Computed values

When Pb2Ag2Sr (P4/nmm) is calculated with HSE06, the formation energy is -0.25 eV/atom.